Within r²SCAN, shandite-type Ni3Pb2Se2 in R-3m is found to have a sizes of spin moments (with spin-orbit coupling, Ni) of 0.00 μB and a net spin moment (with spin-orbit coupling) of 0.00 μB per formula unit.
Within r2SCAN+rVV10, Y10C3Bi4 in I4/mmm is found to have a colour CIELAB (L*) of 60, a colour CIELAB (a*) of 5, a colour CIELAB (b*) of -10 and a colour CIELAB (C*) of 11.
In5S5Cl in P21/m was studied in r²SCAN, where its elastic constant (C11) equals 71.5 GPa, its elastic constant (C12) equals 23.0 GPa, its elastic constant (C13) equals 23.1 GPa, its elastic constant (C22) equals 82.4 GPa, its elastic constant (C23) equals 28.4 GPa and its elastic constant (C33) equals 47.0 GPa.
K2Ti(OH)6 in R-3, no. 148 was studied in r2SCAN+rVV10, where its volume equals 11.1 Å³/atom.
NaAgRuF6 in P-31c was studied in r²SCAN, where its other spins edge below the valence band top equals 0.51 eV and its other spins edge above the conduction band bottom equals 1.61 eV.
Mg4CuAu5 intermetallic in P4/mmm, no. 123 was studied in r²SCAN, where its states at Fermi level with spin-orbit coupling equals 0.25 per eV per atom.
Within r²SCAN, Mg2NbPt3Sb3 in Cc is found to have an electrons per atom (filled shells, Sb 5p) of 3.8 and a band centre from the valence band top (filled shells, Sb 5p) of -3.96 eV.
Within r²SCAN, La3ScSn12 intermetallic in P4/mmm, no. 123 is found to have a shear modulus of 23.1 GPa, a Young's modulus of 61.4 GPa, a Poisson ratio of 0.33, a density of 7.30 g/cm³, a hydrostatic bulk modulus of 60.4 GPa and a universal anisotropy index of 0.83.